At the r²SCAN level, Li6Ir7Al16 (Fm-3m, cubic) shows a density of 6.74 g/cm³, an energy above competing phases of -15 meV/atom, a cohesive energy of 4.80 eV/atom and a states at Fermi level of 0.32 per eV per atom.
According to r2SCAN, of the electrons alone, at long wavelengths, α-magnesium pyrophosphate has a refractive index of 1.610 and a birefringence of 0.018. When it is measured, the refractive index is 1.602.